First-principles data

HfZrCl8 (P2, No. 3), +0.5% (001) biaxial strain / PBE0@PBE / computed energy gap 5.99 eV
HfZrSe4 (I-4m2, No. 119), under an applied pressure of 1.5 GPa / HSE06 / computed energy gap 0.37 eV